DFT-r2SCAN predicts that the (20-21) surface of 4H-Ge (P63/mmc) has a surface energy per unit area of 1.13 J/m^2. Experimentally, Ge (Fd-3m) has a surface energy of 1.06 J/m² ({111} implied).
r2SCAN+rVV10 gives NbTeI(01-12) surface (R3m) a surface energy per unit area of 0.37 J/m^2.
DFT-r2SCAN gives AlMgCaNaS<sub>4</sub>(110) surface (Pc) a surface energy per unit area of 0.49 J/m^2.
DFT-PBEsol predicts that W<sub>2</sub>ScC<sub>3</sub>(10-11) surface (P6<sub>3</sub>/mmc) has a surface energy per unit area of 3.04 J/m^2.